Calculated properties

HSE06 on r²SCAN geometries run on reduced-density amorphous InGaZnO4 (ρ = 4.75 g cm⁻³), O atom (bonded to 1 In and 3 Ga; to 1 In and 2 Ga without the defect; 2.81 Å from the defect) at an O vacancy holding one H (charge -1; as H on metal; the missing O was bonded to 2 In, 1 Ga and 1 Zn; nearest metals Zn at 2.1 Å, Ga at 2.2 Å, In at 2.6 Å, Ga at 3.2 Å and In at 3.2 Å) (remark: such values missed their lab check; a learned potential made the glass; it may ionize in a larger cell; metals trap two of the electrons, and in HSE06 such forms are almost never as stable as charge +1; includes a lasting rearrangement of the glass) finished: oxygen-17 quadrupolar coupling C_Q = 2.69 MHz